Computed values

| formula | system | theory | remark | Hirshfeld magnetic moment of Sb [μB] | spin moment of the whole cell (N↑ − N↓) [μB] |
|---|---|---|---|---|---|
| one Sb atom on free-standing monolayer 1T-SnS2 with two S vacancies, one in each face and as close as they can be | at the transition state for passing through | r2SCAN+rVV10 | the spin state depends on the k-mesh | 0.09 | 1 |